DFT results

r2SCAN+rVV10 gives ZnO(10−10) (wurtzite type) covered by Ni(001) (remark: this method failed a lab check: a work of adhesion's change between two substrates) a work of separation of 2.19 J/m2, an interfacial work of adhesion (bounded above by 2γ of the metal) of 2.19 J/m2 and a θ$_c$ of 104 deg.
r2SCAN+rVV10 gives WC-terminated W$_2$C(110) (ζ-Fe2N type) covered by K(110) a work of separation of 1.28 J/m2, an interfacial work of adhesion (bounded above by 2γ of the metal) of 0.26 J/m2, a θ$_c$ of 0 deg and an interface distance d$_{int}$ of 1.99 Å.
r2SCAN+rVV10 gives tetragonal SnO$_2$(100) deposited on tetragonal LaOF(100) a work of separation of 1.00 J/m2, a d$_{min}$ (film–substrate) of 2.00 Å and an interface dipole potential of 2.61 eV.
r2SCAN+rVV10 predicts that hexagonal NbAu$_2$(11-20) deposited on tetragonal BaHfN$_2$(001) (remark: this method failed a lab check: work of separation) has a work of separation of 1.65 J/m2.